[hybrid DFT (HSE06)] Ba4CaCo2N4 (space group P21/c): calculated bandgap = 0.94 eV